(010)-oriented C4MoSi3 surface [#8], 4.6 Å thick film; PBEsol; DOS within ~0.2 eV of E_F: 0.249 states/eV per atom
IrSi2Y2 [#12], zinc-on-silicon substitution (next to 1 Ir, 1 Si and 7 Y), 1 out of 12; HSE06 (remark: doubtful: the average over energy may be far from the value at the Fermi level itself, and can even change the other way); DOS within ~0.4 eV of E_F: 0.438 states/eV per atom
Ni10HgAu [C2/m]; PBEsol; compression modulus: 206 GPa
As2Ga4PSb [#38], carbon-on-phosphorus substitution, 1 out of 4; r2SCAN; a-axis lattice constant: 3.967 Å; b-axis length: 8.082 Å; c: 11.40 Å; average distance from the dopant site to its 4 nearest neighbors: 2.060 Å; ΔV_atom/V_atom: -3.109 %